Relaxed structures from a DFT study of RuCp2 adsorbed on GaN(0001), with NH2 on three in four of the top Ga atoms and NH3 on the rest

They can include metastable forms and reference structures, such as a clean host or a free molecule. Learned potentials proposed many of the starting structures, and made any amorphous part.

A slab (C10Ga48H46N60Ru), relaxed in r2SCAN+rVV10 with the first 57 atoms held:
165
Lattice="11.0056 0 0 -5.5028 9.5311 0 0 0 33" pbc="T T F"
H 1.828 0.011 5
H -0.904 1.588 5
H 1.828 3.165 5
H 7.331 3.188 5
H 4.598 4.766 5
H 7.33 6.342 5
H 1.827 6.365 5
H -0.904 7.942 5
H 1.828 9.52 5
N 7.339 0.003 6.02
N 4.586 1.588 5.954
N 10.085 1.588 6.02
N 1.836 3.18 6.02
N 7.339 3.174 6.02
N -0.917 4.766 5.954
N 4.582 4.766 6.02
N -3.667 6.357 6.02
N 1.836 6.351 6.02
N -0.921 7.942 6.02
N 4.586 7.943 5.954
N -3.667 9.528 6.02
Ga 3.708 0.068 6.603
Ga 0.917 1.588 6.64
Ga 6.341 1.589 6.604
Ga 3.708 3.109 6.603
Ga -1.795 3.245 6.604
Ga 0.839 4.766 6.603
Ga 6.42 4.766 6.64
Ga -1.795 6.286 6.603
Ga 3.708 6.422 6.603
Ga 0.917 7.943 6.64
Ga 6.342 7.943 6.603
Ga 3.708 9.463 6.604
N 3.668 0 8.56
N 9.171 0 8.56
N 0.917 1.589 8.56
N 6.42 1.589 8.56
N -1.834 3.177 8.56
N 3.668 3.177 8.56
N 0.917 4.766 8.56
N 6.42 4.766 8.56
N -1.834 6.354 8.56
N 3.668 6.354 8.56
N -4.586 7.943 8.56
N 0.917 7.943 8.56
Ga 1.834 0 9.198
Ga 7.337 0 9.198
Ga -0.917 1.589 9.198
Ga 4.586 1.589 9.198
Ga 1.834 3.177 9.198
Ga 7.337 3.177 9.198
Ga -0.917 4.766 9.198
Ga 4.586 4.766 9.198
Ga -3.668 6.354 9.198
Ga 1.834 6.354 9.198
Ga -0.917 7.943 9.198
Ga 4.586 7.943 9.198
N 1.835 0.003 11.145
N -0.912 1.585 11.137
N 4.586 1.587 11.146
N 1.83 3.172 11.136
N 7.337 3.183 11.137
N -0.919 4.766 11.146
N 4.592 4.766 11.136
N 1.832 6.36 11.136
N 7.333 6.354 11.144
N -0.915 7.941 11.144
N 4.587 7.944 11.147
N 1.83 9.528 11.137
Ga 9.164 0.005 11.783
Ga 0.916 1.588 11.804
Ga 6.427 1.592 11.781
Ga 3.664 3.183 11.776
Ga 9.171 3.168 11.781
Ga 0.924 4.767 11.777
Ga 6.421 4.766 11.803
Ga 3.666 6.349 11.778
Ga -1.84 6.357 11.79
Ga -4.581 7.946 11.792
Ga 0.917 7.944 11.804
Ga -1.833 9.526 11.79
N 9.156 0.006 13.725
N 0.916 1.587 13.744
N 6.431 1.598 13.721
N 3.663 3.186 13.714
N 9.174 3.161 13.72
N 0.928 4.768 13.714
N 6.421 4.768 13.742
N 3.664 6.345 13.717
N -1.846 6.353 13.743
N 0.915 7.944 13.743
N -4.584 7.954 13.747
N -1.826 9.526 13.743
Ga 4.591 1.603 14.283
Ga -0.91 4.755 14.281
Ga 4.571 7.942 14.284
Ga 1.844 0.015 14.404
Ga 7.322 0.002 14.399
Ga 10.092 1.577 14.402
Ga 1.832 3.18 14.393
Ga 7.345 3.187 14.395
Ga 4.585 4.763 14.394
Ga 1.836 6.355 14.396
Ga 7.321 6.355 14.406
Ga -0.911 7.929 14.403
N 7.186 0.073 16.316
N 1.991 0.16 16.308
N 10.103 1.421 16.319
N 4.644 1.697 16.276
N 1.742 3.192 16.306
N 7.475 3.262 16.307
N -0.859 4.652 16.258
N 4.615 4.672 16.308
N 1.898 6.423 16.312
N 7.128 6.393 16.311
N -0.842 7.747 16.302
N 4.468 7.938 16.279
H 4.688 2.701 16.537
H -0.017 4.111 16.529
H 3.577 7.474 16.542
H 5.486 1.184 16.587
H 3.786 1.281 16.646
H 1.853 2.213 16.584
H -1.718 4.178 16.582
H 5.412 5.249 16.589
H 0.996 6.82 16.589
H 5.257 7.4 16.648
H 4.493 8.922 16.592
H 8.054 0.44 16.699
H -0.067 1.876 16.678
H 9.351 1.989 16.704
H 7.353 2.328 16.691
H 2.566 3.64 16.697
H 6.683 3.777 16.681
H 3.818 5.173 16.693
H 1.86 5.481 16.695
H -0.788 5.584 16.669
H -3.633 7.293 16.705
H -1.712 7.453 16.727
H 1.649 8.655 16.679
H -2.848 9.029 16.692
H 1.123 0.077 16.826
H 7.649 5.685 16.819
H -0.479 8.536 16.824
H 0.291 3.076 19.349
H 8.597 2.992 19.366
C -1.8 3.883 19.383
C -0.371 3.928 19.377
C -2.285 5.229 19.393
C 0.029 5.3 19.383
H 7.683 5.528 19.398
H 1.045 5.666 19.364
C -1.153 6.105 19.394
H -1.182 7.184 19.4
Ru -1.108 4.88 21.191
H 0.285 3.039 22.98
H 8.594 2.989 22.998
C -1.793 3.873 22.995
C -0.365 3.9 22.987
C -2.26 5.223 23.007
C 0.051 5.266 22.993
H 7.714 5.537 23.02
H 1.071 5.619 22.992
C -1.12 6.084 23.006
H -1.14 7.163 23.018
